orthorhombic Cs1 O4 S1 Tl1 (space group No. 63) / r2SCAN shifted to the HSE06 gap / refractive index at long wavelengths: 1.73 / electronic permittivity: 2.98 / refractive index at 589 nm: 1.75 / birefringence at long wavelengths: 0.015 / birefringence at 589 nm: 0.016 / Abbe number: 38